Within rev-vdW-DF2, Ir in place of one Si atom 0.7 Å below the Si/Ti-terminated TiSi(210) surface (axes b < c < a) is found to have a height of Ir above the clean surface's top atoms of -0.80 Å, a displacement of Ir from the lattice site of 0.14 Å, a distance from Ir to the nearest Ti of 2.44 Å, a distance from Ir to the nearest Si of 2.45 Å, a Bader charge of Ir of -1.89 e and a largest displacement of a host atom of 0.09 Å.